Computed values

adsorbed RuO4 on Ru(0001) with preadsorbed O at 5.9 atoms/nm², 1.02 nm² cell by r2SCAN+rVV10//rev-vdW-DF2 (remark: the same calculation in rev-vdW-DF2 missed its lab check on clean surfaces; a bond is so stretched that an adsorbate may be little more than its pieces; an adsorbed state may be short-lived; a ligand has nearly left the adsorbed molecule; it may split as it lands) -> adsorption energy difference from the bare surface (positive if weaker) 1.30 eV
W (110), bare, reaction Ru(tmm)(CO)3 → Ru(tmm)(CO)3* (between the inhibitors; Ru(tmm)(CO)3 = tricarbonyl(trimethylenemethane)ruthenium) at a full inhibitor layer of (dimethylamino)trimethylsilane (bound by SiMe3(NMe2) → SiC5H14N* + ½ H2; 2.0 per nm²), 1.48 nm² cell, gas at 10 Pa by transition-state theory on r2SCAN+rVV10 (remark: not checked against measurements; from a constrained structure, not a true saddle; the top may be a constrained point on the way into the layer; with estimated vibrations) -> log10 of the net rate per site in s⁻¹ at 150 °C, ignoring competing reactions -14.9, log10 of the net rate per site in s⁻¹ at 250 °C, ignoring competing reactions -12.4, log10 of the net rate per site in s⁻¹ at 350 °C, ignoring competing reactions -10.6
slab of Si(111) whose top-layer atoms are each capped with one H, etch step (*Si)3SiH + F(g) → (*Si)3Si• + HF(g) (F• taking H), 1.15 nm² cell by rev-vdW-DF2//r2SCAN+rVV10 (remark: not checked against measurements) -> energy of reaction for infinitely separated reactants and products -2.73 eV, energy of the adsorbed products relative to the separated reactants -2.91 eV, E_des of the gaseous product 0.18 eV
amorphous InGaZnO4 of low density (4.75 g/cm³), In atom (bonded to 5 O; 3.06 Å from the defect) at interstitial H (charge -1; as H on metal; nearest metals In at 1.8 Å, Ga at 2.8 Å, In at 3.1 Å, In at 3.1 Å and Zn at 3.2 Å) by r2SCAN (remark: such values missed their lab check, which had only other elements; a learned potential made the glass; usually not the lowest form at this charge) -> C_Q(¹¹⁵In) -266 MHz, quadrupolar asymmetry 0.73
gas-phase dissociative electron attachment e⁻ + nPrNH2 → nPr + NH2⁻, parent molecule: propylamine by CCSD(T)//ωB97X-D3(BJ) (remark: not checked against measurements) -> thermochemical threshold at 0 K 2.86 eV
tantalum(III) nitride (space group #187), F at a vacancy trap on the Ta sublattice, F next to 2 Ta and 4 N, including the vacancy's formation, F taken from HF with release of H2, removed Ta referred to the pure element by r2SCAN (remark: not checked against measurements) -> solution energy E_sol excluding zero-point energy 3.91 eV, heat of solution with zero-point correction 3.89 eV
gas-phase reaction Cu(NEtMe) → Cu(NHMe) + C2H4 by ωB97M-V//PBE0-D3(BJ) (remark: not checked against measurements; the program warned about an electronic state) -> enthalpy of activation, ΔH‡, at T = 298 K for one step 232.7 kJ mol⁻¹, ΔG^‡ for one step at 298 K, 1 bar 234 kJ mol⁻¹, ΔG^‡ for one step at 500 K, 1 bar 235 kJ mol⁻¹, ΔG^‡ for one step at 700 K, 1 bar 236 kJ mol⁻¹
the gas-phase dissociative electron attachment e⁻ + 4-ClC6H4NH2 → C6H6N (SMILES Nc1cc[c]cc1) + Cl⁻, parent molecule: 4-chloroaniline by PBE0-D3(BJ)//ωB97X-D3(BJ) (remark: not checked against measurements) -> thermochemical threshold at 0 K 0.67 eV
amorphous 4:2:3 indium-gallium-zinc oxide, O atom (bonded to 1 Ga and 2 Zn; 3.10 Å from the defect) at an O vacancy holding one H (charge -1; as H on metal; the missing O was bonded to 2 In and 2 Zn; nearest metals Zn at 1.8 Å, Zn at 1.9 Å, In at 2.1 Å, In at 2.5 Å and Zn at 3.6 Å) by HSE06 on r2SCAN geometries (remark: such values missed their lab check; a learned potential made the glass; it may ionize in a larger cell; metals trap two of the electrons, and in HSE06 such forms are almost never as stable as charge +1) -> oxygen-17 quadrupolar coupling C_Q 4.57 MHz
m-zirconium oxide, F interstitial (F_i), net spin 2 μB at charge +1 and 1 μB at charge 0, in a metastable form at charge 0 by r2SCAN (remark: the same atoms are lower as another defect) -> ΔQ (+1/0) 2.69 amu^½ Å, largest atom displacement on changing charge state, +1/0 0.35 Å
aqueous cleavage of the Si-O bond of C8H24O4Si4 (SMILES C[Si]1(C)O[Si](C)(C)O[Si:1](C)(C)[O:2][Si](C)(C)O1, between its mapped atoms) by acid hydrolysis with H3O⁺, 3 further explicit waters, etchant at 1 mol/L, associative path by ωB97M-V/C-PCM//B3LYP-D4 (remark: this method missed its lab check; probably too high, as the hydronium must stay beside the bond) -> maximum Gibbs energy rise from the reactants or any minimum to a later transition state at 25 °C 99.5 kJ mol⁻¹, log10(k_Eyring/s⁻¹) per bond at 25 °C with 1 mol/L etchant -4.6
amorphous Ga-Zn oxide (Ga:Zn = 2:1), O atom (bonded to 2 Ga and 1 Zn at 1.87 to 1.91 Å), defect-free, quenched sample 2 by r2SCAN (remark: such values missed their lab check; a learned potential made the glass) -> oxygen-17 quadrupolar coupling C_Q 5.22 MHz, quadrupolar asymmetry 0.47